Calculated properties

monoclinic Ti3NbCN3 [Cm], (010) surface plane, 7.5 Å slab; WC (remark: doubtful: it includes the strain energy of another functional's geometry); surface formation energy: 3.2 J/m²
full-Heusler Co2FeSi, (110) surface plane, 3.9 Å slab; DFT-r2SCAN (remark: doubtful: it includes the strain energy of another functional's geometry); surface formation energy: 2.3 J/m²
rhombohedral LiDyS2 [R-3m], (11-20) surface plane, 3.9 Å slab; MACE-MPA-0 (machine-learned potential); surface formation energy: 0.7 J/m²
trigonal CoCuSn2 [P-3m1], (11-20) surface plane, 6.0 Å slab; DFT-PBEsol; surface formation energy: 1.3 J/m²
CoNiSi2As2 [R3m], (11-20) surface, 4.1 Å film; DFT (LDA) (remark: doubtful: it includes the strain energy of another functional's geometry); surface formation energy: 1.1 J/m²
orthorhombic IrPtGe2 [Pmn2_1], (010) surface plane, 11.0 Å slab; DFT-PBEsol; surface formation energy: 2.2 J/m²
orthorhombic TiTaSi4 [Amm2], (010) surface plane, 7.1 Å slab; DFT-PBEsol; surface formation energy: 2.0 J/m²
alpha-CuV2O6 [P-1], (100) surface plane, 10.0 Å slab; vdW-DF-C09 (remark: doubtful: it includes the strain energy of another functional's geometry); surface formation energy: 0.8 J/m²
rutile TiO2 [P42/mnm], (100) surface, 4.6 Å film; r2SCAN+rVV10 (remark: doubtful: it includes the strain energy of another functional's geometry); surface formation energy: 1.1 J/m²; vs measured: TiO2 (rutile, P42/mnm): mean surface energy = 2.2 J/m² (anhydrous surface)
tetragonal Ga3As2Sb [I-4m2], (100) surface plane, 10.3 Å slab; DFT-PBEsol; surface formation energy: 0.6 J/m²
body-centered cubic W, (111) surface plane, 5.5 Å slab; spline MEAM (force field); surface formation energy: 3.7 J/m²; vs measured: W (Im-3m): mean surface energy = 2.8 J/m² (crystal-vapor)
β-Cu2HgI4 [I-42m], (101) surface, 16.7 Å film; DFT (LDA) (remark: doubtful: it includes the strain energy of another functional's geometry); surface formation energy: 0.2 J/m²
orthorhombic InAl2P3 [Imm2], (010) surface plane, 17.8 Å slab; DFT-PBE (remark: doubtful: it includes the strain energy of another functional's geometry); surface formation energy: 0.9 J/m²
CaGa2C2 [P2/m], (110) surface, 5.1 Å film; r2SCAN+rVV10 (remark: doubtful: it includes the strain energy of another functional's geometry); surface formation energy: 0.4 J/m²
monoclinic TaNbAsP [Pc], (010) surface plane, 9.6 Å slab; BLYP (remark: doubtful: it includes the strain energy of another functional's geometry); surface formation energy: 1.3 J/m²
VMoPt4 [C2/m], (100) surface, 12.6 Å film; DFT-PBE; surface formation energy: 2.3 J/m²
TaSiAs [P4/nmm], (100) surface, 10.4 Å film; r2SCAN+rVV10 (remark: doubtful: it includes the strain energy of another functional's geometry); surface formation energy: 2.3 J/m²
cubic IrSi [P2_13], (001) surface plane, 4.7 Å slab; DFT-PBEsol; surface formation energy: 1.6 J/m²
α-Ti [P6_3/mmc], (0001) surface plane, 9.3 Å slab; DFT (LDA) (remark: doubtful: it includes the strain energy of another functional's geometry); surface formation energy: 2.2 J/m²; vs measured: Ti (P63/mmc): mean surface energy = 1.7 J/m²
Ir3Rh [I4/mmm], (100) surface, 7.6 Å film; DFT-PBEsol; surface formation energy: 3.3 J/m²
tetragonal BiCuSeO [P4/nmm], (100) surface plane, 3.9 Å slab; PET-OMat-S (machine-learned potential); surface formation energy: 0.3 J/m²
tetragonal Bi2O2Se [I4/mmm], (101) surface plane, 11.1 Å slab; PBE+D3 (remark: doubtful: it includes the strain energy of another functional's geometry); surface formation energy: 0.6 J/m²
monoclinic PtNi2 [P2_1/m], (010) surface plane, 4.0 Å slab; DFT-PBE; surface formation energy: 2.1 J/m²
ScInAlN3 [P3m1], (11-20) surface, 6.2 Å film; DFT-PBEsol; surface formation energy: 2.1 J/m²
zinc-blende CdTe [F-43m], (110) surface, 11.7 Å film; revPBE (remark: doubtful: it includes the strain energy of another functional's geometry); surface formation energy: 0.2 J/m²
L12 Fe3Ni [Pm-3m], (111) surface, 8.0 Å film; EAM (force field); surface formation energy: 1.6 J/m²
orthorhombic MgZn3O4 [Amm2], (010) surface plane, 3.9 Å slab; rigid-ion Morse (force field); surface formation energy: 3.0 J/m²
orthorhombic CrB, (001) surface plane, 5.8 Å slab; DFT-PBE (remark: doubtful); surface formation energy: 3.9 J/m²
WRuO4 [Cmmm], (100) surface, 13.5 Å film; DFT-PBE (remark: doubtful: it includes the strain energy of another functional's geometry); surface formation energy: 1.2 J/m²
tetragonal CuO [P4_2/mmc], (101) surface plane, 10.1 Å slab; DFT-PBEsol; surface formation energy: 0.8 J/m²
tetragonal BeZnO2 [I-42d], (110) surface plane, 4.6 Å slab; PET-OMAD-S (machine-learned potential); surface formation energy: 1.3 J/m²
SiC [P3m1], (11-20) surface, 6.2 Å film; DFT-PBE (remark: doubtful: it includes the strain energy of another functional's geometry); surface formation energy: 2.5 J/m²; vs measured: SiC (phase not stated): mean surface energy = 2.8 J/m² (ceramic)